CaMgCd4 (F-43m) by r²SCAN → solar-weighted absorptance of a planar surface 21 %, plasmonic figure of merit −ε′/ε″ at 300 nm 1.63, 300 nm reflectivity 67 %, T_vis (daylight, 10 nm thick film) 21 %, reflectivity difference ΔR between polarisations at λ = 300 nm 0 points